Calculated properties

When the gas-phase electron-impact dissociative ionization e + C$_{2}$H$_{5}$ → CH$_{3}$⁺ + CH$_{2}$ + 2e (parent molecule: ethyl radical) is calculated with CCSD(T)//ωB97X-D3(BJ) (remark: not checked against measurements), the thermodynamic threshold energy at 0 K is 14.01 eV.

We ran HSE06+D3(BJ)//r2SCAN+rVV10 on a 2-atom Ru cluster on Si(100)-(2×1), with one Cl on each dimer atom (lowest form found, including any reaction with the surface) (remark: the same calculation in r2SCAN+rVV10 missed its lab check; may include a change of the surface itself; an atom lies within the surface; it reacts with the surface, and a lower structure may well be missing; the program warned about an electronic state) and found that its average binding energy per atom of the supported cluster, free-atom reference (positive = bound) is 4.76 eV.